Computed values

According to DFT (r2SCAN), Ni on In's site at the In core of the perfect 60° dislocation in InP [F-43m] (Burgers vector 1/2⟨110⟩, line along ⟨110⟩, glide plane (111), core structure: glide set, with a 5/7 ring and a single period, one defect per 16.7 Å of line) has a d_NN(Ni) at the dislocation core, q = 0 of 2.20 Å, a net atomic charge of Ni at the dislocation core from Löwdin population analysis, charge state 0 of 0.66 e, a Hirshfeld moment on the Ni atom at the dislocation core (q = 0) of 0.60 μB, a separation between the most favourable binding site and the centre of the dislocation core in charge state 0 of 3.0 Å and a Voronoi excess volume, before segregation, of its most favourable core site at charge 0 of 2.7 %.
According to DFT (r2SCAN), an extra Ni atom in amorphous MgSiO3 (charge -1, mean over cells' lowest sites) (remark: this method missed its lab check; a learned potential made the glass) has a nearest-neighbor distance of Ni of 1.98 Å.